{"formula": "FeO₂₄P₆Ti₃", "sg": "R3, no. 146", "xc": "r²SCAN+U", "average atomic basin volume of iron from Bader analysis [Å^3]": 7.3, "average atomic basin volume of titanium from Bader analysis [Å^3]": 6.7, "average atomic basin volume of phosphorus from Bader analysis [Å^3]": 2.8, "average atomic basin volume of oxygen from Bader analysis [Å^3]": 16.3}
{"formula": "CuKS₃Th", "sg": "Cmcm, no. 63", "xc": "r2SCAN", "average atomic basin volume of potassium from Bader analysis [Å^3]": 21.6, "average atomic basin volume of copper from Bader analysis [Å^3]": 13.9, "average atomic basin volume of thorium from Bader analysis [Å^3]": 20.5, "average atomic basin volume of sulfur from Bader analysis [Å^3]": 31.5}
{"formula": "RhRuTe₆", "sg": "P1̄, no. 2", "xc": "r²SCAN+rVV10", "average atomic basin volume of rhodium from Bader analysis [Å^3]": 17.8, "average atomic basin volume of ruthenium from Bader analysis [Å^3]": 17.8, "average atomic basin volume of tellurium from Bader analysis [Å^3]": 27.6}
{"formula": "EuTl₂", "sg": "P6₃/mmc, no. 194", "xc": "r2SCAN", "average atomic basin volume of europium from Bader analysis [Å^3]": 23.5, "average atomic basin volume of thallium from Bader analysis [Å^3]": 33.4}
{"formula": "Sr2Pd6SnP", "sg": "R-3m", "xc": "r2SCAN", "average atomic basin volume of strontium from Bader analysis [Å^3]": 20.5, "average atomic basin volume of palladium from Bader analysis [Å^3]": 22.8, "average atomic basin volume of tin from Bader analysis [Å^3]": 22.8, "average atomic basin volume of phosphorus from Bader analysis [Å^3]": 14.3}
{"formula": "GeLa₂Pd₂Sb", "sg": "P6̄m2, no. 187", "xc": "r2SCAN", "average atomic basin volume of lanthanum from Bader analysis [Å^3]": 22.7, "average atomic basin volume of palladium from Bader analysis [Å^3]": 23.9, "average atomic basin volume of germanium from Bader analysis [Å^3]": 24.9, "average atomic basin volume of antimony from Bader analysis [Å^3]": 29.2}
{"formula": "Zr7Co2Au2", "sg": "Imm2", "xc": "r2SCAN", "average atomic basin volume of zirconium from Bader analysis [Å^3]": 17.2, "average atomic basin volume of cobalt from Bader analysis [Å^3]": 22.0, "average atomic basin volume of gold from Bader analysis [Å^3]": 28.4}
{"formula": "Ga₂Sr₃Zn", "sg": "Cmmm, no. 65", "xc": "r2SCAN", "average atomic basin volume of strontium from Bader analysis [Å^3]": 21.4, "average atomic basin volume of zinc from Bader analysis [Å^3]": 35.4, "average atomic basin volume of gallium from Bader analysis [Å^3]": 38.1}
{"formula": "CrPPd₄Pt", "sg": "P4/mmm, no. 123", "xc": "r2SCAN", "average atomic basin volume of chromium from Bader analysis [Å^3]": 10.6, "average atomic basin volume of palladium from Bader analysis [Å^3]": 15.7, "average atomic basin volume of platinum from Bader analysis [Å^3]": 19.0, "average atomic basin volume of phosphorus from Bader analysis [Å^3]": 12.1}
{"formula": "MoNb₆Pt", "sg": "I4/mmm, no. 139", "xc": "r2SCAN", "average atomic basin volume of niobium from Bader analysis [Å^3]": 16.3, "average atomic basin volume of molybdenum from Bader analysis [Å^3]": 18.4, "average atomic basin volume of platinum from Bader analysis [Å^3]": 22.4}
{"formula": "FrO₃Pd₂", "sg": "R3̄m, no. 166", "xc": "r2SCAN", "average atomic basin volume of francium from Bader analysis [Å^3]": 36.5, "average atomic basin volume of palladium from Bader analysis [Å^3]": 17.7, "average atomic basin volume of oxygen from Bader analysis [Å^3]": 12.4}
{"formula": "La₅O₁₂Pd₂", "sg": "C2/m, no. 12", "xc": "r2SCAN", "average atomic basin volume of lanthanum from Bader analysis [Å^3]": 18.9, "average atomic basin volume of palladium from Bader analysis [Å^3]": 10.9, "average atomic basin volume of oxygen from Bader analysis [Å^3]": 14.6}
{"formula": "Mg16AgAl12", "sg": "R3m", "xc": "r2SCAN", "average atomic basin volume of magnesium from Bader analysis [Å^3]": 8.1, "average atomic basin volume of silver from Bader analysis [Å^3]": 27.5, "average atomic basin volume of aluminum from Bader analysis [Å^3]": 34.2}
{"formula": "Ni6Zn5In", "sg": "Immm", "xc": "r2SCAN", "average atomic basin volume of nickel from Bader analysis [Å^3]": 12.4, "average atomic basin volume of zinc from Bader analysis [Å^3]": 11.4, "average atomic basin volume of indium from Bader analysis [Å^3]": 14.9}
{"formula": "As₂SeY₃", "sg": "Immm, no. 71", "xc": "r2SCAN", "average atomic basin volume of yttrium from Bader analysis [Å^3]": 15.7, "average atomic basin volume of arsenic from Bader analysis [Å^3]": 33.6, "average atomic basin volume of selenium from Bader analysis [Å^3]": 32.1}
{"formula": "Cs₂SSe₂Si", "sg": "C2/m, no. 12", "xc": "r²SCAN+rVV10", "average atomic basin volume of cesium from Bader analysis [Å^3]": 39.7, "average atomic basin volume of silicon from Bader analysis [Å^3]": 7.5, "average atomic basin volume of selenium from Bader analysis [Å^3]": 44.4, "average atomic basin volume of sulfur from Bader analysis [Å^3]": 34.8}
{"formula": "Fe₄Ni₄PdS₈", "sg": "F4̄3m, no. 216", "xc": "r2SCAN", "average atomic basin volume of nickel from Bader analysis [Å^3]": 12.0, "average atomic basin volume of iron from Bader analysis [Å^3]": 10.9, "average atomic basin volume of palladium from Bader analysis [Å^3]": 16.8, "average atomic basin volume of sulfur from Bader analysis [Å^3]": 20.6}
{"formula": "Ca₂GeLaN", "sg": "P4/mmm, no. 123", "xc": "r2SCAN", "average atomic basin volume of calcium from Bader analysis [Å^3]": 14.5, "average atomic basin volume of lanthanum from Bader analysis [Å^3]": 23.5, "average atomic basin volume of germanium from Bader analysis [Å^3]": 45.7, "average atomic basin volume of nitrogen from Bader analysis [Å^3]": 17.4}
{"formula": "C₂₀H₁₆Br₂", "sg": "P1̄, no. 2", "xc": "r²SCAN+rVV10", "average atomic basin volume of carbon from Bader analysis [Å^3]": 10.6, "average atomic basin volume of hydrogen from Bader analysis [Å^3]": 6.4, "average atomic basin volume of bromine from Bader analysis [Å^3]": 34.9}
{"formula": "AgAl₃Ge₂Mg₃", "sg": "P6̄2m, no. 189", "xc": "r2SCAN", "average atomic basin volume of magnesium from Bader analysis [Å^3]": 6.5, "average atomic basin volume of silver from Bader analysis [Å^3]": 34.2, "average atomic basin volume of aluminum from Bader analysis [Å^3]": 12.1, "average atomic basin volume of germanium from Bader analysis [Å^3]": 36.6}
{"formula": "NbO2Cl", "sg": "Pnma", "xc": "r²SCAN+rVV10", "average atomic basin volume of niobium from Bader analysis [Å^3]": 9.4, "average atomic basin volume of oxygen from Bader analysis [Å^3]": 13.0, "average atomic basin volume of chlorine from Bader analysis [Å^3]": 28.1}
{"formula": "La₇Y", "sg": "P6̄m2, no. 187", "xc": "r2SCAN", "average atomic basin volume of lanthanum from Bader analysis [Å^3]": 38.3, "average atomic basin volume of yttrium from Bader analysis [Å^3]": 35.6}
{"formula": "Ca₆InN₅", "sg": "P6₃/mcm, no. 193", "xc": "r2SCAN", "average atomic basin volume of calcium from Bader analysis [Å^3]": 14.2, "average atomic basin volume of indium from Bader analysis [Å^3]": 23.4, "average atomic basin volume of nitrogen from Bader analysis [Å^3]": 22.8}
{"formula": "Mg3Ni6Ga2", "sg": "Im-3m", "xc": "r2SCAN", "average atomic basin volume of magnesium from Bader analysis [Å^3]": 7.7, "average atomic basin volume of nickel from Bader analysis [Å^3]": 15.3, "average atomic basin volume of gallium from Bader analysis [Å^3]": 18.6}
{"formula": "PdPt₅Sb₂", "sg": "Pbam, no. 55", "xc": "r2SCAN", "average atomic basin volume of palladium from Bader analysis [Å^3]": 15.5, "average atomic basin volume of platinum from Bader analysis [Å^3]": 18.0, "average atomic basin volume of antimony from Bader analysis [Å^3]": 15.8}
{"formula": "CuCoPdS4", "sg": "Imma", "xc": "r2SCAN", "average atomic basin volume of copper from Bader analysis [Å^3]": 13.8, "average atomic basin volume of palladium from Bader analysis [Å^3]": 13.7, "average atomic basin volume of cobalt from Bader analysis [Å^3]": 9.1, "average atomic basin volume of sulfur from Bader analysis [Å^3]": 19.3}
{"formula": "Pt₆SnV", "sg": "P4/mmm, no. 123", "xc": "r2SCAN", "average atomic basin volume of vanadium from Bader analysis [Å^3]": 9.1, "average atomic basin volume of platinum from Bader analysis [Å^3]": 17.0, "average atomic basin volume of tin from Bader analysis [Å^3]": 13.7}
{"formula": "C18H12Lu2O14", "sg": "P-1", "xc": "r²SCAN+rVV10", "average atomic basin volume of lutetium from Bader analysis [Å^3]": 11.4, "average atomic basin volume of hydrogen from Bader analysis [Å^3]": 4.5, "average atomic basin volume of carbon from Bader analysis [Å^3]": 9.1, "average atomic basin volume of oxygen from Bader analysis [Å^3]": 15.4}
{"formula": "Au₃Ca₂CuSn₄", "sg": "P4̄m2, no. 115", "xc": "r2SCAN", "average atomic basin volume of calcium from Bader analysis [Å^3]": 15.6, "average atomic basin volume of copper from Bader analysis [Å^3]": 17.8, "average atomic basin volume of gold from Bader analysis [Å^3]": 29.0, "average atomic basin volume of tin from Bader analysis [Å^3]": 24.7}
{"formula": "HfIrZn₁₁", "sg": "C2/m, no. 12", "xc": "r2SCAN", "average atomic basin volume of hafnium from Bader analysis [Å^3]": 16.3, "average atomic basin volume of iridium from Bader analysis [Å^3]": 20.4, "average atomic basin volume of zinc from Bader analysis [Å^3]": 13.9}
{"formula": "IO₆RaTl", "sg": "P312, no. 149", "xc": "r2SCAN", "average atomic basin volume of thallium from Bader analysis [Å^3]": 16.6, "average atomic basin volume of radium from Bader analysis [Å^3]": 30.8, "average atomic basin volume of iodine from Bader analysis [Å^3]": 8.6, "average atomic basin volume of oxygen from Bader analysis [Å^3]": 16.5}
{"formula": "MgRhRuSi", "sg": "F4̄3m, no. 216", "xc": "r2SCAN", "average atomic basin volume of magnesium from Bader analysis [Å^3]": 4.5, "average atomic basin volume of ruthenium from Bader analysis [Å^3]": 18.1, "average atomic basin volume of rhodium from Bader analysis [Å^3]": 18.0, "average atomic basin volume of silicon from Bader analysis [Å^3]": 11.8}